First-principles data

LAK gives Mo5Ge3C (P63/mcm) (r2SCAN-relaxed structure) a mean Fermi velocity of 3.41 ×10⁵ m/s. HSE06 predicts that LuNiC2 (Amm2) (relaxed using the r2SCAN functional, a the shortest axis and c the longest) (remark: the lattice has imaginary phonons at 295 K in one or more functionals) has a mean Fermi velocity of 6.67 ×10⁵ m/s. LAK predicts that NaIrO3 (Cmcm) (r²SCAN geometry, a < c < b setting) has a mean Fermi velocity of 3.10 ×10⁵ m/s. r²SCAN with spin–orbit coupling predicts that SrPt2As2 (P4/nmm) (r2SCAN structure) has a mean Fermi velocity of 5.00 ×10⁵ m/s. HSE06 predicts that cubic Laves phase Al2Lu (Fd-3m) (r2SCAN-relaxed structure) has a mean Fermi velocity of 6.32 ×10⁵ m/s. LAK gives CaPdSn (Pnma) (r2SCAN-relaxed structure, b < a < c) a mean Fermi velocity of 6.42 ×10⁵ m/s. PBEsol gives BaPd2Sb2 (P4/nmm) (r2SCAN structure) a mean Fermi velocity of 5.56 ×10⁵ m/s. r²SCAN with spin–orbit coupling gives C15 SrPt2 (r2SCAN-relaxed structure) a mean Fermi velocity of 4.65 ×10⁵ m/s. LAK gives CsK2 (P63/mmc) (r2SCAN-relaxed structure) a mean Fermi velocity of 5.77 ×10⁵ m/s. r²SCAN with spin–orbit coupling predicts that Cu3SbSe4 (I-42m) (r2SCAN structure) has a mean Fermi velocity of 3.40 ×10⁵ m/s. HSE06 predicts that D022 HfGa3 (I4/mmm) (r2SCAN structure) has a mean Fermi velocity of 10.5 ×10⁵ m/s. LAK predicts that CsCl-type ScAl (r2SCAN-relaxed structure) has a mean Fermi velocity of 5.64 ×10⁵ m/s. r²SCAN with spin–orbit coupling gives Y3Ni6Ga2 (Im-3m) (r2SCAN-relaxed structure) a mean Fermi velocity of 2.36 ×10⁵ m/s. PBEsol predicts that Ni4Au2Si7 (C2/m) (r2SCAN-optimized geometry with lattice parameters b < c < a) has a mean Fermi velocity of 7.96 ×10⁵ m/s. PBEsol predicts that orthorhombic Pd2Sn (r2SCAN-relaxed structure, b < a < c) has a mean Fermi velocity of 6.47 ×10⁵ m/s. PBEsol gives SrHg (Pm-3m) (r2SCAN-relaxed structure) a mean Fermi velocity of 7.72 ×10⁵ m/s.